Calculated properties

Ni2Cu5Al [Pbam, #55], neutral missing copper atom (site 3 of 3), vs. pure elements, 32 atoms/cell; HSE06 hybrid DFT (remark: doubtful: it includes the strain energy of another functional's geometry); ΔE_f: 1.11 eV
Sc6Al2N [Fm-3m, #225], neutral missing scandium atom, vs. pure elements, 36 atoms/cell; r2SCAN meta-GGA; ΔE_f: 1.85 eV
SrPdZnGa2 [I-4m2, #119], neutral zinc-on-palladium antisite, vs. pure elements, 25 atoms/cell; vdW-DF2 (remark: doubtful: it includes the strain energy of another functional's geometry); ΔE_f: 0.66 eV
Ta8Pt [I4/mmm], neutral H interstitial, 27-atom cell, Ta-rich; MACE-MPA-0 (machine-learned potential); ΔE_f: -0.28 eV
CaFeOSe [Pnma, #62], neutral native iron interstitial, vs. pure elements, 32 atoms/cell; DFT (PBEsol); ΔE_f: 2.49 eV
ordered Pb3SnSe3.5Te0.5 [Pm, #6], neutral missing selenium atom (site 1 of 7), vs. pure elements, 32 atoms/cell; r2SCAN meta-GGA; ΔE_f: 2.60 eV
TiNb3C3 [R3m, #160], neutral interstitial nitrogen, vs. pure elements, 28 atoms/cell; DFT (PBEsol); ΔE_f: -3.19 eV
Rh2CuAl [P4/mmm, #123], neutral copper-on-rhodium antisite, vs. pure elements, 32 atoms/cell; DFT (PBEsol); ΔE_f: 0.41 eV
Pb6CdTe7 [I4/mmm, #139], neutral missing lead atom (site 3 of 3), vs. pure elements, 28 atoms/cell; AM05 (remark: doubtful: it includes the strain energy of another functional's geometry); ΔE_f: 2.23 eV
AuGeAs2 [I-42d], neutral Ge vacancy, 32-atom cell, from the pure elements; BLYP (remark: doubtful: it includes the strain energy of another functional's geometry); ΔE_f: 0.78 eV
Zr4CO [Pnc2, #30], neutral missing zirconium atom (next to 2 C and 1 O), vs. pure elements, 24 atoms/cell; r2SCAN meta-GGA; ΔE_f: 3.96 eV
ZrNi5As [P4/mmm, #123], neutral nickel-on-zirconium antisite, vs. pure elements, 28 atoms/cell; optB88-vdW (remark: doubtful: it includes the strain energy of another functional's geometry); ΔE_f: 1.82 eV
HfPd4In3 [I4/mmm], neutral Pd vacancy, 32-atom cell, from the pure elements; r2SCAN meta-GGA; ΔE_f: 1.29 eV
In4Ga3Sb7 [Cm, #8], neutral antimony-on-gallium antisite (site 1 of 3), vs. pure elements, 42 atoms/cell; DFT (PBEsol); ΔE_f: 1.24 eV
ordered ZnS0.5Se0.375Te0.125 [Pmm2, #25], neutral missing selenium atom (site 2 of 2), vs. pure elements, 32 atoms/cell; r2SCAN+SOC (remark: doubtful: it includes the strain energy of another functional's geometry); ΔE_f: 3.84 eV
PbGe2Br6 [R-3m, #166], neutral germanium-on-lead antisite, vs. pure elements, 36 atoms/cell; r2SCAN+rVV10 (remark: doubtful: the cells may differ in a second way, such as a distortion that only some of them made, so their differences needn't come from the stated change); ΔE_f: 1.20 eV
LaNiGe [P63/mmc, #194], neutral missing lanthanum atom, vs. pure elements, 24 atoms/cell; DFT-LDA; ΔE_f: 4.48 eV
Hf6GeAs2 [P31m, #157], neutral germanium-on-arsenic antisite, vs. pure elements, 27 atoms/cell; SevenNet-0 (machine-learned potential); ΔE_f: 0.41 eV
ZrNbCAs [P-3m1, #164], neutral missing arsenic atom, vs. pure elements, 32 atoms/cell; MS0 (remark: doubtful: it includes the strain energy of another functional's geometry); ΔE_f: 2.92 eV
Zr8In2C3N3 [P-3m1, #164], neutral zirconium-on-indium antisite, vs. pure elements, 48 atoms/cell; MS-PBEl (remark: doubtful: it includes the strain energy of another functional's geometry); ΔE_f: 1.51 eV
ordered Hg0.2Zn0.8S [I-4, #82], neutral native zinc interstitial, vs. pure elements, 40 atoms/cell; HSE06 hybrid DFT (remark: doubtful: it includes the strain energy of another functional's geometry); ΔE_f: 2.69 eV
MnGa2SbO8 [Cmmm, #65], neutral missing gallium atom, vs. pure elements, 24 atoms/cell; DFT (PBEsol); ΔE_f: 8.69 eV
Pb7S4Se3 [Cm, #8], neutral missing lead atom (site 6 of 7), vs. pure elements, 42 atoms/cell; DFT (PBEsol); ΔE_f: 2.14 eV
ScAgTe2 [R3m, #160], neutral scandium-on-silver antisite, vs. pure elements, 28 atoms/cell; r2SCAN meta-GGA; ΔE_f: -0.69 eV
Ag3AuS2 [C2/c], neutral Au-on-Ag antisite (6-fold site), 24-atom cell, from the pure elements; HSE06 hybrid DFT (remark: doubtful: it includes the strain energy of another functional's geometry); ΔE_f: 0.29 eV
ordered Sn1.5Si1.5N4 [C2, #5], neutral missing nitrogen atom (site 3 of 4), vs. pure elements, 28 atoms/cell; HSE06 hybrid DFT; ΔE_f: 3.19 eV
HfTi3C2N2 [P4/mmm], neutral N vacancy (next to 6 Ti), 32-atom cell, from the pure elements; r2SCAN meta-GGA; ΔE_f: 2.72 eV
AgRhF4 [P21/c], neutral Ag-on-Rh antisite, 24-atom cell, from the pure elements; r2SCAN meta-GGA; ΔE_f: 1.53 eV
HfSn3O8 [Cm, #8], neutral native oxygen interstitial, vs. pure elements, 36 atoms/cell; HSE06 hybrid DFT; ΔE_f: 1.59 eV
Mn2InTaO6 [R3], neutral Ta-on-Mn antisite (6-fold site), 40-atom cell, from the pure elements; r2SCAN+rVV10; ΔE_f: 1.93 eV
Ni6AlTe2 [Cm, #8], neutral nickel-on-tellurium antisite (5-fold site), vs. pure elements, 36 atoms/cell; GAM (remark: doubtful: it includes the strain energy of another functional's geometry); ΔE_f: 2.35 eV
Ni3Cu [Cmmm, #65], neutral missing copper atom, 32-atom cell, Ni-rich growth conditions; SevenNet-l3i5 (machine-learned potential); ΔE_f: 1.28 eV